Ru3IrGa4 (space group No. 47)
functional: r2SCAN
minimum Ru–Ga interatomic distance: 2.58 Å
minimum Ir–Ga interatomic distance: 2.60 Å

LiUBr2Cl4 (space group C2)
functional: r2SCAN+rVV10
minimum U–Cl interatomic distance: 2.52 Å
minimum Li–Cl interatomic distance: 2.54 Å
minimum Li–Br interatomic distance: 2.65 Å

AmIrH6 (space group R-3m)
functional: r2SCAN
minimum Ir–H interatomic distance: 1.65 Å
minimum Am–H interatomic distance: 2.51 Å

KMn5Br12 (space group No. 12)
functional: r2SCAN+U+rVV10
minimum Mn–Br interatomic distance: 2.64 Å
minimum K–Br interatomic distance: 3.12 Å

NiFeBr6 (space group No. 12)
functional: r2SCAN+U+rVV10
minimum Ni–Br interatomic distance: 2.48 Å
minimum Fe–Br interatomic distance: 2.51 Å

MgMnTiS4 (space group No. 74)
functional: r2SCAN
minimum Mg–S interatomic distance: 2.42 Å
minimum Ti–S interatomic distance: 2.45 Å
minimum Mn–S interatomic distance: 2.48 Å

Na3GaSe3 (space group No. 14)
functional: r2SCAN+rVV10
minimum Ga–Se interatomic distance: 2.36 Å
minimum Na–Se interatomic distance: 2.86 Å

MnGe2O6 (space group C2/c)
functional: r2SCAN+U
minimum Ge–O interatomic distance: 1.73 Å
minimum Mn–O interatomic distance: 1.82 Å

Bi4V2O11 (space group No. 8)
functional: r2SCAN
minimum V–O interatomic distance: 1.64 Å
minimum Bi–O interatomic distance: 2.19 Å

Co25Al4 (space group No. 217)
functional: r2SCAN
minimum Co–Co interatomic distance: 2.27 Å
minimum Co–Al interatomic distance: 2.50 Å

ScMg3Zn4 (space group No. 139)
functional: r2SCAN
minimum Mg–Zn interatomic distance: 2.83 Å
minimum Sc–Zn interatomic distance: 2.83 Å

Ag5Zn2Sn (space group Immm)
functional: r2SCAN
minimum Ag–Zn interatomic distance: 2.64 Å
minimum Sn–Sn interatomic distance: 2.99 Å

La2AgAu3In4 (space group P-4m2)
functional: r2SCAN
minimum Au–In interatomic distance: 2.66 Å
minimum Ag–In interatomic distance: 2.74 Å
minimum La–Au interatomic distance: 3.50 Å

C6H5N2NaO6 (space group No. 5)
functional: r2SCAN+rVV10
minimum O–H interatomic distance: 0.97 Å
minimum C–H interatomic distance: 1.08 Å
minimum O–N interatomic distance: 1.23 Å
minimum C–O interatomic distance: 1.27 Å
minimum C–C interatomic distance: 1.36 Å
minimum Na–O interatomic distance: 2.34 Å

AgSeCl5 (space group C2/c)
functional: r2SCAN+rVV10
minimum Se–Cl interatomic distance: 2.16 Å
minimum Ag–Cl interatomic distance: 2.38 Å

AgC2N5 (space group P21/c)
functional: r2SCAN
minimum C–N interatomic distance: 1.16 Å
minimum N–N interatomic distance: 1.32 Å
minimum Ag–N interatomic distance: 2.23 Å

BaCaZn4 (space group No. 71)
functional: r2SCAN
minimum Zn–Zn interatomic distance: 2.58 Å
minimum Ca–Zn interatomic distance: 3.29 Å
minimum Ba–Zn interatomic distance: 3.32 Å

ZrMo2Al4 (space group No. 139)
functional: r2SCAN
minimum Al–Al interatomic distance: 2.58 Å
minimum Mo–Mo interatomic distance: 2.64 Å
minimum Zr–Al interatomic distance: 2.84 Å

Nb6InAl (space group Pm-3)
functional: r2SCAN
minimum Nb–Nb interatomic distance: 2.52 Å
minimum Nb–Al interatomic distance: 2.91 Å
minimum Nb–In interatomic distance: 2.95 Å

La2RhIrGa4 (space group No. 38)
functional: r2SCAN
minimum Ir–Ga interatomic distance: 2.60 Å
minimum Rh–Ga interatomic distance: 2.60 Å
minimum La–Rh interatomic distance: 2.85 Å
minimum La–Ir interatomic distance: 2.90 Å

Sr2IrPtGa4 (space group No. 38)
functional: r2SCAN
minimum Ir–Ga interatomic distance: 2.55 Å
minimum Pt–Ga interatomic distance: 2.59 Å
minimum Sr–Ir interatomic distance: 3.06 Å
minimum Sr–Pt interatomic distance: 3.07 Å

BaAg2Sn2 (space group P4/nmm)
functional: r2SCAN
minimum Ag–Sn interatomic distance: 2.78 Å
minimum Ba–Sn interatomic distance: 3.68 Å

K2ZrW3O12 (space group No. 166)
functional: r2SCAN
minimum W–O interatomic distance: 1.88 Å
minimum Zr–O interatomic distance: 2.08 Å
minimum K–O interatomic distance: 2.85 Å

ZrNiSi (space group No. 11)
functional: r2SCAN
minimum Ni–Si interatomic distance: 2.35 Å
minimum Zr–Si interatomic distance: 2.65 Å

Y5SnGe2 (space group I4/mcm)
functional: r2SCAN
minimum Y–Ge interatomic distance: 2.90 Å
minimum Y–Sn interatomic distance: 3.33 Å

MgPd4Au (space group No. 65)
functional: r2SCAN
minimum Pd–Pd interatomic distance: 2.77 Å
minimum Mg–Pd interatomic distance: 2.79 Å
minimum Pd–Au interatomic distance: 2.79 Å

Cs2USe3 (space group No. 12)
functional: r2SCAN+rVV10
minimum U–Se interatomic distance: 2.88 Å
minimum Cs–Se interatomic distance: 3.37 Å

C6H3N3O2S (space group P21/c)
functional: r2SCAN+rVV10
minimum C–H interatomic distance: 1.08 Å
minimum O–N interatomic distance: 1.23 Å
minimum C–N interatomic distance: 1.34 Å
minimum N–S interatomic distance: 1.61 Å

Mg2CuIn (space group No. 194)
functional: r2SCAN
minimum Cu–In interatomic distance: 2.64 Å
minimum Mg–Cu interatomic distance: 2.78 Å

LiTl2CuCl4 (space group No. 70)
functional: r2SCAN+rVV10
minimum Li–Cl interatomic distance: 2.28 Å
minimum Cu–Cl interatomic distance: 2.32 Å
minimum Tl–Cl interatomic distance: 3.28 Å

V2CrB6 (space group P6/mmm)
functional: r2SCAN
minimum B–B interatomic distance: 1.71 Å
minimum Cr–B interatomic distance: 2.29 Å
minimum V–B interatomic distance: 2.29 Å

Zr2CuAl2 (space group No. 12)
functional: r2SCAN
minimum Cu–Al interatomic distance: 2.39 Å
minimum Zr–Al interatomic distance: 2.80 Å